DFT results

When TiBr4/monolayer MoS2, freestanding (coverage 0.72 per nm², intact) is calculated with r2SCAN+rVV10, the shortest non-bonded adsorbate Ti to surface S distance is 4.08 angstrom and the largest change in Br-Ti bond length on adsorption is 0.003 angstrom.